DFT results

| crystal | symmetry | theory | result |
|---|---|---|---|
| Ba3Pb2SbO9 | P-1 | DFT-r2SCAN | volume 15.6 Å³/atom |
| hexagonal Zr3PtAu2Al3 | P-62m, hexagonal | DFT-r2SCAN | electrons per atom (filled shells, Zr 4d) 3.0; band centre from the Fermi level (filled shells, Zr 4d) -2.30 eV; electrons per atom (filled shells, Pt 5d) 8.9; band centre from the Fermi level (filled shells, Pt 5d) -4.55 eV; electrons per atom (filled shells, Au 5d) 9.4; band centre from the Fermi level (filled shells, Au 5d) -5.70 eV |
| tetragonal WFe3 | P4/mmm, tetragonal | DFT-r2SCAN | resistivity times mean free path along worst axis 10.9 ×10⁻¹⁶ Ω m²; spin polarisation of current 17 % |
| Y7FeBr12 | P-1 | r²SCAN+rVV10 | electron mass (at 5° from the normal to the ab plane) 4.1 m_e; electron mass (at 5° from b) 6.1 m_e; electron mass (at 7° from the normal to the bc plane) 9.1 m_e |
| monoclinic Cs3PmAc2Te6 | C2/m, monoclinic | r²SCAN+rVV10 | energy of formation -1.74 eV/atom |
| tetragonal ScZr2Ru5B2 | P4/mbm, tetragonal | DFT-r2SCAN | colour CIELAB (L*) 74; colour CIELAB (a*) -1; colour CIELAB (b*) -5; colour CIELAB (C*) 5 |
| triclinic La4Pd9Al24 | P-1, triclinic | DFT-r2SCAN | nearest neighbours (Pd–Al) 2.54 Å; nearest neighbours (La–Al) 3.14 Å |
| orthorhombic KNaCe2S4 | Imma, orthorhombic | r²SCAN+rVV10 shifted to the HSE06 gap | theoretical onset above band gap 0.21 eV; onset of direct absorption at 10 per μm 5.20 eV; direct absorption at 589 nm 0.00 per μm; efficiency of an ideal solar cell 0.5 μm thick by direct absorption 8.4 % |